- Pt$_{3}$Te$_{2}$SSe$_{3}$, ultrathin sheet: HSE06 (remark: doubtful: it includes the strain energy of another functional's geometry) alloy formation energy referenced to the corresponding PtSSe and PtTeSe sheets -5.003 meV/atom